With r2SCAN, we obtain for Pd2Nb (Immm) an elastic constant (C11) of 302 GPa, an elastic constant (C12) of 197 GPa, an elastic constant (C13) of 108 GPa, an elastic constant (C22) of 286 GPa, an elastic constant (C23) of 180 GPa and an elastic constant (C33) of 353 GPa.